When amorphous SiO2 bearing 4.1 Si-CH3 per nm², with adsorbed SiCl4 (0.69 intact molecules per nm²) is calculated with r2SCAN+rVV10 (remark: one small patch, and a learned potential made the glass; at best metastable, as a reacted form is lower in r2SCAN+rVV10), the deformation energy of the substrate is 0.01 eV, the deformation energy of the adsorbate is 0.00 eV, the ΔE_int of the deformed adsorbate and slab is -0.41 eV, the nonlocal dispersion contribution to the adsorption energy is -0.31 eV, the adsorption-induced change in zero-point energy is 0.01 eV and the highest harmonic wavenumber of the adsorbate is 616 cm^-1.